Calculated properties

Calculations on tetragonal AgNi2Ga (space group P4/mmm) with optB88-vdW (remark: without LO-TO splitting) yield a maximum zone-center phonon frequency (no LO-TO splitting) of 245 cm-1.